Task: estimate the r²SCAN result for Al₂Ga₃P₄Sb (#160).
Answer: unit-cell parameter a 3.954 Å, c-axis length 48.53 Å, ρ 3.857 g/cm^3 and average nearest-neighbor distance 2.385 Å

Q: What does r²SCAN give for C₃TaTi₃ (#63) (+1.6% biaxial strain in the (010) plane)?
A: The unit-cell parameter a is 8.851 Å, the unit cell dimension b is 8.544 Å, the c-axis length is 4.396 Å, the ρ is 7.205 g/cm^3, the average nearest-neighbor distance is 2.116 Å and the minimum first-shell distance around Ta is 2.156 Å.